Relaxed structures from a DFT study of N on O's site near the interface of SiO2 on the polar faces of Al0.25Ga0.75N

They can include metastable forms and reference structures, such as a clean host or a free molecule. Learned potentials proposed many of the starting structures, and made any amorphous part.

A periodic cell (Al20Ga59H6N76O72Si33, charge +2, net moment 1 μB), relaxed in r2SCAN:
266
Lattice="11.4786 0 0 -0.4415 11.4701 0 0.8757 -0.6175 24.9292" pbc="T T T"
N 8.503 7.166 0.491
N 2.309 8.827 0.466
N 4.634 11.055 0.601
N 9.414 4.145 0.7
N 3.304 5.704 0.74
N 0.172 6.437 0.727
N 5.428 7.923 0.702
N 6.249 4.882 0.767
N 1.891 0.404 0.883
N 7.236 1.893 0.89
N 1.043 3.381 0.868
N 10.763 9.555 0.864
N 7.794 10.318 0.858
N 10.382 1.122 0.95
N 4.144 2.683 0.97
Ga 10.301 7.702 1.243
Ga 4.104 9.292 1.23
Ga 3.756 0.836 1.323
Ga 8.041 5.397 1.26
Ga 1.933 7.021 1.285
Ga 7.228 8.506 1.314
Al 1.062 10.054 1.296
Ga 6.801 0.073 1.366
Ga 9.024 2.382 1.425
Ga 2.797 3.961 1.441
Ga 11.165 4.688 1.353
Al 5.029 6.164 1.393
Al 0.604 1.643 1.476
Ga 5.919 3.159 1.518
Al 9.494 10.844 1.456
N 10.286 7.71 3.233
N 4.12 9.215 3.242
N 1.113 9.97 3.223
N 6.787 0.074 3.325
N 3.74 0.841 3.304
N 0.637 1.629 3.346
N 11.182 4.677 3.303
N 8.047 5.437 3.258
N 5.019 6.208 3.299
N 1.986 7 3.28
N 7.172 8.473 3.272
N 9.456 10.782 3.334
N 8.987 2.392 3.377
N 5.92 3.193 3.437
N 2.82 3.982 3.381
Ga 1.965 0.315 3.886
Ga 10.337 1.109 3.948
Ga 9.404 4.201 3.933
Al 6.333 4.965 3.932
Al 3.276 5.734 3.92
Ga 0.178 6.467 3.882
Ga 8.524 7.209 3.9
Al 5.437 7.977 3.877
Al 2.398 8.747 3.895
Ga 10.794 9.49 3.876
Ga 7.674 10.259 3.928
Ga 4.585 11.007 3.93
Ga 7.22 1.859 3.98
Ga 4.131 2.638 3.958
Ga 1.043 3.424 3.957
N 1.96 0.325 5.843
N 6.341 4.961 5.838
N 3.249 5.737 5.832
N 5.431 8.015 5.803
N 2.425 8.722 5.834
N 10.787 9.5 5.842
N 10.333 1.093 5.9
N 7.201 1.822 5.929
N 4.123 2.628 5.912
N 1.008 3.429 5.897
N 9.456 4.202 5.892
N 0.202 6.43 5.871
N 8.532 7.229 5.866
N 7.638 10.292 5.903
N 4.614 10.992 5.911
Al 1.944 6.965 6.426
Ga 10.317 7.718 6.45
Al 6.777 0.068 6.492
Ga 3.718 0.819 6.498
Ga 0.642 1.607 6.469
Ga 8.991 2.39 6.451
Ga 5.904 3.175 6.487
Ga 2.792 3.941 6.467
Al 11.197 4.676 6.467
Ga 8.096 5.447 6.527
Ga 5.024 6.234 6.507
Ga 7.191 8.489 6.507
Al 4.16 9.242 6.469
Ga 1.08 10.017 6.453
Ga 9.439 10.76 6.468
N 1.95 6.939 8.339
N 6.776 0.083 8.41
N 0.679 1.556 8.427
N 8.982 2.374 8.384
N 2.82 3.894 8.417
N 11.198 4.634 8.37
N 10.291 7.737 8.406
N 4.207 9.221 8.406
N 1.098 10.076 8.432
N 3.695 0.854 8.482
N 5.869 3.213 8.456
N 8.056 5.423 8.502
N 5.075 6.232 8.52
N 7.152 8.463 8.498
N 9.442 10.746 8.451
Ga 10.338 1.117 8.923
Ga 0.14 6.439 8.929
Ga 2.406 8.735 8.918
Ga 7.205 1.897 8.991
Al 4.126 2.654 8.955
Ga 9.43 4.141 9.037
Ga 3.291 5.659 9.037
Ga 10.824 9.487 9.025
Ga 7.64 10.255 9.031
Al 1.972 0.346 9.069
Ga 1.052 3.359 9.061
Al 6.33 4.935 9.131
Ga 8.535 7.222 9.112
Ga 4.59 11.024 9.065
Al 5.444 7.984 9.171
N 4.088 2.696 10.802
N 10.321 1.131 10.851
N 7.239 1.912 10.944
N 0.172 6.466 10.858
N 2.397 8.658 10.859
N 1.992 0.363 11.049
N 1 3.255 11.036
N 9.446 4.044 10.988
N 3.217 5.688 11.04
N 10.87 9.529 11.039
N 7.683 10.275 11.031
N 6.324 4.914 11.103
N 8.557 7.225 11.068
N 4.604 11.01 11.139
Al 1.896 6.927 11.182
N 5.379 8.059 11.193
Ga 9.494 10.798 11.261
Ga 3.812 0.975 11.539
Al 8.986 2.294 11.503
Ga 11.231 4.654 11.504
Ga 6.847 0.16 11.612
Al 0.539 1.482 11.62
Ga 5.814 3.079 11.555
Ga 8.162 5.383 11.647
Ga 1.206 10.008 11.589
Ga 2.759 3.863 11.677
Ga 10.362 7.707 11.73
Al 3.968 9.299 11.669
Ga 4.982 6.19 11.809
Ga 7.245 8.495 11.755
O 5.121 1.883 13.032
O 2.585 9.769 13.093
O 11.509 0.752 13.191
N 8.87 1.296 13.233
H 2.839 3.727 13.196
O 11.419 5.201 13.23
H 10.553 7.875 13.247
O 7.779 0.522 13.347
O 8.686 5.238 13.373
O 5.013 6.029 13.641
O 7.554 8.7 13.589
Si 10.101 5.202 14.127
Si 10.266 0.639 14.216
O 3.227 7.683 14.506
O 9.268 10.592 14.523
Si 5.216 2.247 14.631
Si 2.969 9.266 14.627
O 6.345 3.442 14.701
Si 7.981 9.614 14.801
O 4.372 10.053 14.778
Si 4.105 6.367 14.925
O 10.151 3.828 14.977
O 3.757 2.667 15.186
O 3.007 5.202 15.22
O 10.112 6.482 15.172
O 5.72 0.969 15.482
O 10.652 1.389 15.577
O 1.162 3.204 15.592
O 6.788 10.291 15.621
Si 2.691 3.726 15.81
O 7.66 5.723 15.782
O 1.946 9.533 15.837
Si 5.286 10.866 15.835
Si 11.082 2.932 15.932
Si 7.046 4.181 15.973
Si 8.872 6.754 16.129
O 8.67 8.554 16.102
O 4.959 6.689 16.308
O 8.115 3.16 16.61
O 11.022 9.71 16.651
O 5.86 4.375 17.054
Si 1.063 9.4 17.199
Si 9.558 9.579 17.284
O 4.681 10.572 17.29
O 2.874 3.786 17.39
O 10.592 3.195 17.464
O 8.68 10.917 17.479
Si 5.478 5.846 17.629
O 9.265 6.58 17.662
O 1.081 7.937 17.918
Si 9.031 3.113 17.957
O 1.532 10.544 18.252
O 6.792 6.397 18.445
O 8.774 1.736 18.746
O 4.287 5.661 18.68
Si 5.311 -0.447 18.849
Si 8.443 0.165 18.828
Si 3.051 4.609 18.755
O 9.728 8.984 18.758
O 6.88 -0.098 18.922
O 8.578 4.368 18.879
Si 8.322 5.97 18.856
O 1.751 5.537 19.019
O 4.491 0.928 19.105
Si 1.358 7.082 19.306
Si 1.702 -0.371 19.776
O 3.376 3.443 19.807
O 4.426 9.757 19.775
O 2.103 1.179 19.984
O 2.596 7.82 20.025
Si 3.584 1.868 20.096
Si 9.88 9.913 20.12
O 8.641 10.935 20.138
O 11.179 10.854 20.072
O 8.828 6.602 20.235
O 11.505 6.984 20.241
Si 3.267 9.115 20.736
O 2.124 10.26 20.844
Si 10.115 7.194 21.039
O 9.923 8.794 21.257
O 4.355 1.901 21.505
O 5.811 -0.253 22.075
O 3.66 8.661 22.244
O 10.059 6.487 22.513
Si 5.262 1.157 22.601
O 5.364 4.184 23.244
O 1.577 7.303 23.244
O 6.149 8.635 23.174
O 11.466 4.315 23.29
O 6.458 1.931 23.381
O 10.227 1.919 23.386
O 8.789 4.107 23.398
O 2.764 4.68 23.362
O 7.394 6.251 23.404
O 1.563 0.866 23.509
Ga 6.03 10.376 23.531
O 8.219 -0.565 23.571
O 4.674 6.606 23.557
O 8.742 8.328 23.582
Si 2.722 8.368 23.565
O 10.353 10.345 23.623
O 4.146 0.639 23.737
Ga 7.029 3.711 23.745
Ga 1.212 5.567 23.701
Si 8.95 6.739 23.68
O 2.025 9.85 23.688
Si 10.22 3.463 23.809
Ga 11.296 0.588 23.9
Si 4.213 5.064 23.865
Si 6.147 7.233 23.853
Si 2.733 -0.066 24.049
Si 8.879 9.856 24.013
H 8.074 1.249 24.793
H 1.951 2.749 24.772
H 11.584 9.033 24.771
H 5.114 2.109 24.885

A periodic cell (Al20Ga59H6N76O72Si33, net moment 1 μB), relaxed in r2SCAN:
266
Lattice="11.4786 0 0 -0.4415 11.4701 0 0.8757 -0.6175 24.9292" pbc="T T T"
N 2.294 8.825 0.448
N 8.491 7.162 0.492
N 4.621 11.048 0.586
N 9.4 4.141 0.686
N 6.237 4.88 0.749
N 3.291 5.703 0.723
N 0.156 6.432 0.707
N 5.418 7.918 0.688
N 10.752 9.551 0.846
N 7.783 10.311 0.841
N 1.876 0.401 0.866
N 10.371 1.118 0.93
N 7.222 1.889 0.868
N 1.03 3.38 0.85
N 4.13 2.683 0.953
Ga 10.29 7.7 1.235
Ga 4.091 9.286 1.218
Ga 3.742 0.834 1.31
Ga 11.151 4.686 1.342
Ga 8.028 5.392 1.257
Ga 1.917 7.019 1.271
Ga 7.217 8.502 1.308
Al 1.049 10.053 1.286
Ga 6.79 0.07 1.351
Ga 9.011 2.378 1.408
Ga 2.783 3.961 1.429
Al 5.016 6.16 1.379
Al 9.482 10.841 1.44
Al 0.591 1.642 1.46
Ga 5.907 3.155 1.502
N 8.033 5.44 3.245
N 10.273 7.712 3.214
N 4.105 9.217 3.222
N 1.1 9.974 3.203
N 6.774 0.078 3.302
N 3.725 0.845 3.285
N 0.625 1.634 3.323
N 11.169 4.68 3.287
N 5.004 6.21 3.28
N 1.971 7.004 3.258
N 7.157 8.476 3.258
N 9.443 10.785 3.312
N 8.974 2.395 3.352
N 5.908 3.196 3.414
N 2.806 3.988 3.362
Ga 1.949 0.319 3.88
Ga 10.324 1.113 3.934
Ga 4.12 2.644 3.948
Ga 1.03 3.426 3.948
Ga 9.391 4.201 3.927
Al 6.317 4.967 3.921
Al 3.26 5.739 3.911
Ga 0.163 6.473 3.877
Ga 8.514 7.215 3.893
Al 5.422 7.98 3.869
Al 2.381 8.752 3.885
Ga 10.781 9.492 3.867
Ga 7.66 10.264 3.92
Ga 4.572 11.011 3.919
Ga 7.208 1.863 3.97
N 1.94 0.333 5.826
N 6.322 4.967 5.816
N 3.23 5.749 5.815
N 8.523 7.243 5.847
N 5.413 8.021 5.782
N 2.405 8.732 5.812
N 10.775 9.505 5.815
N 10.319 1.104 5.868
N 7.191 1.831 5.906
N 4.113 2.642 5.888
N 0.995 3.436 5.878
N 9.442 4.208 5.876
N 0.186 6.445 5.851
N 7.623 10.303 5.878
N 4.6 11.001 5.887
Al 1.926 6.977 6.427
Al 6.765 0.08 6.487
Ga 3.701 0.833 6.483
Ga 0.618 1.615 6.474
Ga 8.981 2.39 6.458
Ga 5.896 3.181 6.489
Ga 2.779 3.952 6.462
Al 11.187 4.69 6.454
Ga 8.076 5.461 6.511
Ga 5.008 6.241 6.505
Ga 10.304 7.735 6.462
Ga 7.175 8.5 6.501
Al 4.14 9.249 6.457
Ga 1.057 10.024 6.458
Ga 9.432 10.772 6.454
N 11.194 4.66 8.338
N 1.929 6.957 8.329
N 6.763 0.101 8.385
N 3.678 0.879 8.438
N 0.653 1.568 8.418
N 8.981 2.378 8.38
N 5.866 3.223 8.444
N 2.808 3.911 8.4
N 10.278 7.761 8.411
N 4.177 9.228 8.374
N 1.069 10.088 8.422
N 9.441 10.76 8.394
N 8.03 5.446 8.461
N 5.058 6.241 8.502
N 7.133 8.477 8.468
Al 4.118 2.67 8.946
Ga 2.378 8.755 8.931
Ga 10.317 1.097 8.973
Ga 7.207 1.904 9.023
Ga 9.418 4.174 8.995
Ga 3.271 5.679 9.039
Ga 0.12 6.454 8.952
Ga 7.659 10.277 9.011
Ga 4.567 11.037 9.039
Al 1.961 0.361 9.052
Ga 1.032 3.376 9.054
Al 6.32 4.947 9.132
Ga 8.514 7.237 9.11
Ga 10.785 9.525 9.079
Al 5.421 8.002 9.156
N 4.088 2.722 10.784
N 10.31 1.101 10.889
N 9.429 4.129 10.893
N 0.154 6.472 10.876
N 2.353 8.685 10.868
N 7.694 10.286 10.933
N 2.003 0.383 10.988
N 7.257 1.918 10.975
N 0.991 3.278 11.006
N 3.2 5.714 11.028
N 4.549 11.018 11.036
N 6.316 4.928 11.095
N 8.532 7.243 11.056
N 5.34 8.072 11.147
N 10.833 9.56 11.075
Al 1.872 6.948 11.198
Ga 3.806 0.992 11.503
Al 9.025 2.402 11.514
Ga 11.193 4.643 11.531
Ga 9.443 10.812 11.523
Ga 6.809 0.118 11.551
Al 0.549 1.503 11.61
Ga 5.82 3.08 11.579
Ga 1.171 10.063 11.611
Ga 2.746 3.881 11.663
Ga 8.161 5.407 11.658
Ga 10.335 7.727 11.748
Ga 7.212 8.537 11.697
Al 3.94 9.329 11.661
Ga 4.975 6.208 11.8
O 5.083 1.96 13.034
O 2.667 9.751 13.114
O 11.824 0.636 13.159
N 9.683 2.155 13.167
H 2.807 3.774 13.182
O 7.034 -0.01 13.321
O 11.402 5.124 13.265
H 10.521 7.841 13.266
O 8.698 5.191 13.373
O 7.479 8.911 13.47
O 5.011 6.024 13.628
O 9.131 10.949 13.845
Si 10.462 0.917 14.018
Si 7.522 10.399 14.078
Si 10.091 5.169 14.183
Si 5.22 2.258 14.642
O 3.302 7.698 14.604
Si 3.014 9.277 14.679
O 6.41 3.388 14.761
O 4.4 10.055 14.894
Si 4.167 6.361 14.96
O 3.752 2.721 15.144
O 10.137 3.896 15.185
O 10.121 6.47 15.185
O 3.022 5.24 15.255
O 10.784 1.368 15.536
O 5.616 1.011 15.579
O 6.912 10.454 15.59
O 1.173 3.263 15.664
Si 2.712 3.755 15.82
O 1.909 9.53 15.831
O 7.769 5.559 15.896
Si 5.37 10.907 15.867
Si 11.104 2.913 16.003
Si 7.131 4.049 16.066
O 5.071 6.591 16.329
Si 8.971 6.629 16.29
O 8.671 8.231 16.504
O 10.943 9.636 16.645
O 8.135 2.977 16.746
O 5.921 4.258 17.129
Si 0.987 9.376 17.172
Si 9.494 9.363 17.344
O 2.979 3.768 17.393
O 4.859 10.548 17.35
O 10.636 3.044 17.562
O 8.632 10.714 17.618
Si 5.599 5.757 17.655
O 9.483 6.151 17.752
O 1.087 7.917 17.918
Si 9.083 2.941 18.073
O 1.451 10.52 18.245
O 6.931 6.255 18.488
Si 3.14 4.599 18.747
O 4.392 5.633 18.714
O 9.892 8.882 18.845
Si 8.485 0.011 18.945
O 8.908 1.558 18.868
Si 8.44 5.753 18.928
Si 4.932 10.998 18.903
O 1.834 5.525 18.98
O 6.908 -0.085 19.137
O 4.494 0.88 19.118
O 8.591 4.138 19.066
Si 1.39 7.05 19.284
Si 1.693 -0.384 19.768
O 3.409 3.424 19.812
O 4.46 9.716 19.797
O 2.104 1.169 19.965
O 2.61 7.801 20.027
Si 3.59 1.843 20.08
Si 9.962 9.816 20.182
O 11.195 10.851 20.18
O 8.91 6.471 20.292
O 11.582 6.867 20.275
O 8.658 10.75 20.258
Si 3.278 9.098 20.727
O 2.156 10.26 20.821
Si 10.192 7.103 21.061
O 10.052 8.697 21.324
O 4.342 1.88 21.505
O 5.793 -0.272 22.08
O 3.651 8.652 22.25
Si 5.253 1.143 22.594
O 10.108 6.44 22.57
O 5.348 4.162 23.239
O 1.556 7.3 23.239
O 6.157 8.621 23.157
O 11.483 4.261 23.285
O 2.754 4.689 23.343
O 6.452 1.918 23.37
O 10.201 1.9 23.381
O 8.781 4.088 23.381
O 7.402 6.239 23.398
O 1.552 0.868 23.495
O 4.684 6.591 23.538
Ga 6.021 10.359 23.524
O 8.208 -0.577 23.563
O 8.741 8.314 23.568
Si 2.698 8.369 23.554
O 10.342 10.335 23.612
O 4.135 0.634 23.735
Ga 7.021 3.7 23.73
Ga 1.19 5.56 23.682
Si 8.959 6.728 23.681
O 2.001 9.851 23.671
Si 10.21 3.445 23.797
Si 6.152 7.221 23.839
Ga 11.286 0.578 23.879
Si 4.205 5.059 23.85
Si 2.719 -0.069 24.035
Si 8.87 9.843 23.997
H 8.061 1.244 24.772
H 1.935 2.752 24.754
H 11.573 9.027 24.754
H 5.097 2.11 24.869

A periodic cell (Al20Ga59H6N76O72Si33, charge +1), relaxed in r2SCAN:
266
Lattice="11.4786 0 0 -0.4415 11.4701 0 0.8757 -0.6175 24.9292" pbc="T T T"
N 8.493 7.168 0.507
N 2.295 8.833 0.466
N 4.624 11.059 0.597
N 9.402 4.148 0.708
N 3.292 5.712 0.74
N 0.158 6.439 0.727
N 5.42 7.928 0.701
N 6.239 4.889 0.766
N 1.877 0.411 0.885
N 10.373 1.126 0.95
N 7.226 1.9 0.888
N 1.031 3.388 0.871
N 10.752 9.56 0.867
N 7.786 10.321 0.86
N 4.132 2.693 0.969
Ga 10.291 7.707 1.245
Ga 4.092 9.297 1.222
Ga 3.744 0.843 1.316
Ga 8.03 5.399 1.266
Ga 1.918 7.028 1.281
Ga 7.219 8.511 1.315
Al 1.051 10.062 1.297
Ga 6.792 0.079 1.358
Ga 9.015 2.385 1.425
Ga 2.783 3.97 1.441
Ga 11.152 4.694 1.358
Al 5.018 6.17 1.389
Al 0.592 1.65 1.477
Ga 5.909 3.165 1.514
Al 9.485 10.851 1.456
N 10.278 7.722 3.232
N 4.107 9.226 3.232
N 1.102 9.985 3.222
N 6.777 0.088 3.318
N 3.726 0.854 3.299
N 0.625 1.643 3.347
N 11.171 4.687 3.311
N 8.039 5.446 3.263
N 5.007 6.218 3.294
N 1.973 7.013 3.276
N 7.162 8.484 3.272
N 9.447 10.797 3.335
N 8.979 2.403 3.377
N 5.911 3.204 3.432
N 2.806 3.996 3.38
Ga 1.952 0.329 3.892
Ga 9.394 4.209 3.943
Al 6.321 4.978 3.928
Al 3.263 5.748 3.918
Ga 0.167 6.481 3.886
Ga 8.517 7.222 3.899
Al 5.423 7.99 3.871
Al 2.385 8.761 3.891
Ga 10.785 9.502 3.876
Ga 7.663 10.273 3.924
Ga 4.573 11.019 3.919
Ga 10.327 1.123 3.953
Ga 7.212 1.873 3.978
Ga 4.121 2.652 3.953
Ga 1.033 3.434 3.965
N 1.944 0.347 5.85
N 6.33 4.98 5.829
N 3.234 5.756 5.827
N 5.414 8.031 5.789
N 2.409 8.742 5.824
N 10.778 9.518 5.834
N 10.323 1.116 5.909
N 7.198 1.844 5.927
N 4.116 2.652 5.9
N 0.999 3.44 5.907
N 9.448 4.213 5.907
N 0.19 6.449 5.872
N 8.529 7.248 5.86
N 7.63 10.311 5.894
N 4.602 11.009 5.891
Al 1.932 6.987 6.43
Al 6.763 0.087 6.48
Ga 3.714 0.842 6.487
Ga 0.627 1.624 6.493
Ga 8.98 2.403 6.475
Ga 5.896 3.196 6.484
Ga 2.786 3.962 6.469
Al 11.194 4.697 6.475
Ga 8.083 5.47 6.522
Ga 5.011 6.252 6.504
Ga 10.309 7.744 6.463
Ga 7.176 8.504 6.492
Al 4.144 9.261 6.462
Ga 1.065 10.032 6.462
Ga 9.434 10.777 6.462
N 1.938 6.967 8.336
N 6.759 0.109 8.378
N 3.697 0.889 8.447
N 8.976 2.386 8.435
N 5.867 3.24 8.444
N 2.812 3.919 8.414
N 11.202 4.662 8.374
N 10.287 7.778 8.416
N 4.184 9.241 8.385
N 1.078 10.1 8.429
N 9.442 10.776 8.435
N 0.651 1.571 8.479
N 8.046 5.453 8.486
N 5.064 6.25 8.504
N 7.134 8.48 8.461
Ga 10.316 1.109 8.93
Ga 0.133 6.475 8.947
Ga 2.387 8.767 8.937
Ga 7.168 1.903 9.004
Al 4.124 2.681 8.951
Ga 9.429 4.193 9.02
Ga 3.279 5.692 9.04
Ga 7.633 10.277 8.989
Al 1.996 0.357 9.063
Ga 1.054 3.389 9.086
Al 6.323 4.961 9.131
Ga 8.523 7.259 9.103
Ga 10.809 9.532 9.082
Ga 4.578 11.041 9.06
Al 5.423 8.009 9.154
N 4.106 2.737 10.791
N 0.162 6.497 10.872
N 2.355 8.704 10.869
N 7.672 10.3 10.904
N 2.1 0.375 10.982
N 10.476 1.208 11.006
N 7.218 1.917 10.962
N 9.45 4.125 10.956
N 3.214 5.739 11.03
N 8.544 7.275 11.046
N 1.046 3.297 11.055
N 6.327 4.945 11.095
N 5.347 8.081 11.145
N 10.844 9.599 11.084
N 4.596 11.015 11.073
Al 1.884 6.971 11.2
Al 8.94 2.418 11.402
Ga 9.405 10.801 11.43
Ga 3.881 1.003 11.537
Ga 11.243 4.68 11.525
Ga 6.839 0.117 11.638
Al 0.754 1.494 11.648
Ga 5.815 3.111 11.582
Ga 8.153 5.455 11.648
Ga 2.8 3.92 11.681
Ga 7.206 8.548 11.703
Al 3.944 9.331 11.661
Ga 1.189 10.087 11.673
Ga 4.984 6.231 11.806
Ga 10.34 7.75 11.754
N 9.626 1.089 12.464
O 5.092 1.911 13.027
O 0.518 0.473 13.148
O 2.606 9.753 13.11
H 2.887 3.803 13.196
O 11.42 5.183 13.25
H 10.525 7.868 13.272
O 7.222 0.023 13.389
O 8.698 5.293 13.351
O 7.444 8.891 13.477
O 5.026 6.021 13.626
Si 10.56 0.564 13.92
Si 10.093 5.226 14.149
Si 7.551 10.328 14.198
O 9.192 10.727 14.266
Si 5.215 2.248 14.64
O 3.325 7.715 14.567
O 6.402 3.39 14.696
Si 2.982 9.283 14.672
O 4.337 10.126 14.834
O 10.087 3.835 14.976
Si 4.174 6.372 14.951
O 3.747 2.723 15.127
O 3.026 5.249 15.238
O 10.156 6.451 15.219
O 10.741 1.415 15.258
O 1.153 3.273 15.533
O 5.631 1.017 15.586
O 6.808 10.357 15.646
Si 11.079 2.909 15.832
Si 2.689 3.761 15.783
O 1.906 9.506 15.844
O 7.773 5.56 15.862
Si 5.298 10.901 15.88
Si 7.115 4.058 16.011
O 5.069 6.605 16.32
Si 8.965 6.632 16.283
O 8.668 8.235 16.455
O 10.956 9.621 16.631
O 8.115 2.972 16.663
O 5.892 4.252 17.059
Si 0.987 9.361 17.191
Si 9.496 9.361 17.304
O 4.713 10.543 17.335
O 10.613 2.999 17.39
O 2.882 3.758 17.364
O 8.645 10.72 17.548
Si 5.578 5.738 17.635
O 9.468 6.169 17.745
O 1.085 7.906 17.935
Si 9.079 2.918 17.975
O 1.439 10.514 18.255
O 6.915 6.206 18.476
Si 3.095 4.575 18.727
O 4.359 5.594 18.671
O 8.896 1.546 18.781
O 9.861 8.875 18.811
Si 8.465 0.001 18.868
Si 8.433 5.724 18.911
Si 4.889 10.984 18.888
O 6.884 -0.116 19.014
O 8.619 4.109 18.987
O 1.805 5.511 18.995
O 4.482 0.874 19.143
Si 1.38 7.04 19.304
Si 1.668 -0.405 19.784
O 3.378 3.4 19.783
O 4.447 9.711 19.807
O 2.084 1.144 19.994
O 2.615 7.776 20.041
Si 3.566 1.83 20.097
Si 9.917 9.805 20.152
O 8.621 10.754 20.194
O 11.166 10.822 20.179
O 8.901 6.415 20.287
O 11.566 6.886 20.289
Si 3.267 9.083 20.736
O 2.128 10.229 20.829
Si 10.161 7.094 21.058
O 9.965 8.686 21.297
O 4.32 1.893 21.522
O 5.795 -0.253 22.081
O 3.646 8.654 22.263
Si 5.245 1.156 22.602
O 10.094 6.446 22.572
O 6.153 8.634 23.171
O 5.348 4.176 23.253
O 11.481 4.271 23.304
O 1.55 7.309 23.262
O 6.444 1.929 23.384
O 10.198 1.906 23.405
O 8.781 4.098 23.405
O 2.752 4.696 23.362
O 7.397 6.247 23.412
O 1.553 0.878 23.515
Ga 6.024 10.375 23.523
O 8.211 -0.567 23.581
O 4.68 6.603 23.557
O 8.739 8.32 23.594
Si 2.696 8.375 23.568
O 10.347 10.338 23.628
Ga 7.019 3.709 23.741
Ga 1.19 5.567 23.696
Si 8.955 6.733 23.692
O 2.001 9.857 23.693
O 4.138 0.636 23.751
Si 10.21 3.452 23.816
Ga 11.286 0.583 23.892
Si 4.204 5.069 23.864
Si 6.15 7.232 23.85
Si 8.873 9.851 24.012
Si 2.719 -0.061 24.051
H 8.069 1.257 24.79
H 1.933 2.758 24.774
H 11.572 9.038 24.774
H 5.102 2.121 24.884
